{"formula": "monoclinic SrSn2Se3", "sg": "No. 12", "case": "point defect In_Sn, site fraction 1/10", "xc": "optB88-vdW", "computed widest DOS gap near the Fermi level EF [eV]": 0.588, "computed gap between the highest occupied and lowest unoccupied levels [eV]": 0.000}
{"formula": "perovskite YTiO3", "case": "point defect Mo_Ti, site fraction 1/8", "xc": "r²SCAN", "substitution energy E_sub [eV]": 3.88}